DFT results

BaRhPd<sub>2</sub>Ga<sub>4</sub> intermetallic (#166), neutral Ba self-interstitial, 32-atom cell, from the pure elements | DFT-HSE06 (remark: doubtful: it includes the strain energy of another functional's geometry) | E<sub>form</sub> 3.37 eV
K<sub>5</sub>CuSb<sub>2</sub> (potassium copper antimonide) (#166), Ni substitutional on Cu, 1 in 4 | DFT-PBEsol | total magnetic moment per cell 1 μ_B | highest spin moment of any atom 0.584 μ_B
HgAg<sub>2</sub>GeS<sub>2</sub>Te<sub>2</sub>(110) (#42), 6.0 Å film | DFT-HSE06 | ionization energy 5.97 eV
Sn<sub>3</sub>Zr<sub>2</sub>S<sub>3</sub>Se<sub>7</sub> (#8), two-dimensional (2D) nanosheet, 1 layer | r²SCAN+D3(BJ) | mean NN distance 2.623 Å | vertical distance between the top and bottom atoms 3.662 Å | a 3.763 Å | length of lattice vector b 32.81 Å
Sn4Si4C5Ge3 (P1) | DFT-HSE06 (remark: doubtful) | density of electronic states g(E) within roughly 0.4 eV on either side of the Fermi level 0.078 states/eV per atom
ordered CuIn<sub>0.5</sub>Al<sub>0.5</sub>O<sub>2</sub> (#51) | DFT-r2SCAN | a 11.40 Å | length of lattice vector b 3.058 Å | lattice parameter c 5.413 Å
TiTaFeCo intermetallic (#216), neutral Ta-on-Fe antisite defect, 32-atom cell, from the pure elements | r²SCAN+rVV10 (remark: doubtful: it includes the strain energy of another functional's geometry) | E<sub>form</sub> 1.22 eV
Sc<sub>3</sub>C (scandium carbide) (#166), neutral C monovacancy, 36-atom cell, Sc-rich | DFT-r2SCAN | E<sub>form</sub> 0.22 eV
PbSnS2 (R3m), Ga substituting for Sn, 1 in 7 | DFT (LDA) (remark: doubtful: it includes the strain energy of another functional's geometry) | substitution energy E<sub>sub</sub> 0.35 eV
Sc<sub>3</sub>ZrO (scandium zirconium oxide) (#221) | DFT-HSE06 | density of electronic states g(E) within roughly 0.4 eV on either side of the Fermi level 1.077 states/eV per atom
Hf<sub>6</sub>InN (hafnium indium nitride) (#148), neutral He at an interstitial site, 32-atom cell | DFT-r2SCAN | maximum atomic displacement in the host lattice 0.227 Å
La<sub>8</sub>Rh<sub>5</sub>Co intermetallic (#82) | r²SCAN+SOC | density of electronic states g(E) within roughly 0.4 eV on either side of the Fermi level 0.576 states/eV per atom
Hf<sub>2</sub>Zr<sub>2</sub>Ni<sub>3</sub>As<sub>8</sub> (hafnium zirconium nickel arsenide) (#115), Si substitutional on As (site 3 of 4), 6.25% Si | PBEsol+DMFT | highest long-lived on-site d-electron moment in the paramagnetic (PM) phase 0.059 μ_B | largest unscreened (instantaneous) d-shell local moment 0.978 μ_B
TaWO4 (Pmn21) | DFT-PBEsol | mean atomic volume 11.3 Å3/atom
Ta<sub>7</sub>Se<sub>12</sub> (tantalum selenide) (#12), P substitutional on Se (site 2 of 4), 1 in 24 | HSE06+D3(BJ) | density of electronic states g(E) within roughly 0.4 eV on either side of the Fermi level 0.332 states/eV per atom
Ga<sub>4</sub>Al<sub>3</sub>Sb<sub>7</sub> (gallium aluminum antimonide) (#1), Zn substitutional on Al (site 1 of 2), 1 in 6 | DFT-PBEsol (remark: doubtful) | substitution energy E<sub>sub</sub> 0.39 eV